First-principles data

| crystal | space group | case | theory | remark | result |
|---|---|---|---|---|---|
| 2H-WS₂ | - | - | r2SCAN+rVV10 with HSE06 band edges | only lower bounds | p-type limit of EF − EV -1.60 eV; n-type pinning energy below the conduction band minimum -1.03 eV |
| Fe₇Co | #12 | (010) face, outermost layer Fe₇Co, subsurface Fe₇Co | r2SCAN | - | vacuum work function 4.89 eV |
| Gd₀.₅La₁.₅O₃ | #206 | disordered solid solution | r2SCAN | - | mean abs. μ_spin in Gd spheres 6.86 μB |
| La3Rh4Sn13 | Pm-3n | (100) surface, ending in 2 Sn over 2 Sn and LaRh4 and, on the other side, ending in La2Sn5 over 2 Sn | r2SCAN | - | average surface energy of the two slab faces 0.89 J m-2; mean surface stress (fxx + fyy)/2 (tension positive) 1.0 N/m |
| ordered Sr₀.₅Ca₀.₅MoO₄ | #119 | (100) face, outermost layer 2 O, subsurface SrCaMo₂O₄ | r2SCAN | - | surface energy 0.36 J m-2 |
| Ga₄SiO₈ | #12 | Mg-for-Ga substitution (Mg_Ga), site 4i at 0.24 0 0.64, in the growth that favours it most | r2SCAN with HSE06 band edges | further charges may be stable | formation energy E_f of the defect with charge 0 for a Fermi level at the top of the valence band 1.59 eV; formation energy E_f of the defect with charge -1 for a Fermi level at the top of the valence band 2.90 eV |
| Bi₇Ta₃O₁₈ | #1 | Cl-for-O substitution (Cl_O), site 1a at 0.12 0.51 0.43, in the growth that favours it most | r2SCAN with HSE06 band edges | - | defect formation energy at mid-gap 1.82 eV |
| CuPt-ordered InSb₀.₅As₀.₅ | - | (112̄0) face, outermost layer In₂SbAs, subsurface In₂SbAs | r2SCAN+rVV10 | - | half the trace of the surface stress tensor (tensile positive) 0.6 N/m |
| MgGeN2 | Cm | Li on Mg's site, site 2a at 0.25 0 0.75 | r2SCAN with HSE06 band edges | further charges may be stable | (0/−) acceptor level above the valence band 0.82 eV; (0/−) acceptor level below the conduction band 1.94 eV |
| LaAgO₂ | #194 | (112̄0) face, outermost layer LaAgO₂, subsurface LaAgO₂, from the bulk band edges | r2SCAN | - | valence band maximum below the vacuum level 4.71 eV |
| Mg₂ZnO₃ | #164 | (101̄1) face, outermost layer half a plane of Zn, subsurface O, from the bulk band edges | r2SCAN | - | valence band maximum below the vacuum level 5.30 eV |
| orthorhombic BaSi₂ | - | Sb-for-Si substitution (Sb_Si), site 4c at 0.41 0.25 0.59, in the growth that favours it most | r2SCAN with HSE06 band edges | - | formation energy E_f of the defect with charge +1 for a Fermi level at the top of the valence band 0.34 eV |
| Ag3PO4 | P-43n | (211) surface, ending in O over Ag, from the bulk band edges | HSE06 | - | CBM depth below vacuum 5.54 eV |
| Sr₂NbN₃ | #15 | Nb vacancy (V_Nb) | r2SCAN with HSE06 band edges | - | number of unpaired electrons (q = -5) 0.00 |
| Lu₃AlO₆ | #36 | F-for-O substitution (F_O), site 8b at 0.16 0.02 0.27, in the growth that favours it most | r2SCAN with HSE06 band edges | further charges may be stable | formation energy E_f of the defect with charge +1 for a Fermi level at the top of the valence band -3.73 eV; formation energy E_f of the defect with charge -1 for a Fermi level at the top of the valence band 7.21 eV |
| HgBeSe2 | Pna21 | Se vacancy, site 4a at 0.11 0.15 0.6, in the growth that favours it most | r2SCAN with HSE06 band edges | - | formation energy E_f of the defect with charge +2 for a Fermi level at the top of the valence band 0.02 eV; formation energy E_f of the defect with charge 0 for a Fermi level at the top of the valence band 1.48 eV; formation energy E_f of the defect with charge -1 for a Fermi level at the top of the valence band 3.25 eV; formation energy E_f of the defect with charge -2 for a Fermi level at the top of the valence band 4.79 eV |